Calculated properties

| Crystal | System | Theory | Remark | Result |
|---|---|---|---|---|
| unsupported (112) nanosheet comprising 8 cationic layers of t-HfO2 (P42/nmc) | orientation given for a 3.6 × 3.6 × 5.2 Å bulk cell, top and bottom each with 1 × (O exchanged for 2 Cl) per 36 Å² | r2SCAN+rVV10 | the same calculation in HSE06 missed its lab check; it may have no barrier to the lower form; only metastable; the k-mesh can miss a band edge | ionisation energy (from the bulk band edge, mean of both faces) 9.55 eV |
| vacuum-separated Hf0.5Zr0.5O2 (100) slab containing 6 cation planes and constructed from the antipolar orthorhombic structure (space group Pbca) | indexing cell: 10.0 × 5.2 × 5.1 Å, cation order: alternating Hf/Zr planes, H2O coverage: 3 per 27 Å² cell on each face | HSE06 on r2SCAN+rVV10 geometries | not checked against measurements; some molecules are loosely bound and turn easily; sensitive to the arrangement of H; the k-mesh can miss a band edge | ionisation energy (face with the higher vacuum level) 8.71 eV; ionisation energy (face with the lower vacuum level) 7.31 eV; electron affinity (face with the higher vacuum level) 2.95 eV; electron affinity (face with the lower vacuum level) 1.55 eV; calculated band gap (counting any surface states) 5.76 eV |
| freestanding (001)-oriented ZrO2 thin film 6 cation layers thick, cut from the ferroelectric orthorhombic Pca2_1 phase | biaxially strained by +1.5%, bare surfaces, polar axis [001], surface polarity assigned as cut | HSE06 on r2SCAN+rVV10 geometries | not checked against measurements; the film left that phase as it relaxed, and what it became depends on the search; the k-mesh can miss a band edge | ionisation energy (polarization's positive face) 8.31 eV; ionisation energy (polarization's negative face) 8.31 eV; electron affinity (polarization's positive face) 3.25 eV; electron affinity (polarization's negative face) 3.25 eV; calculated band gap (counting any surface states) 5.06 eV |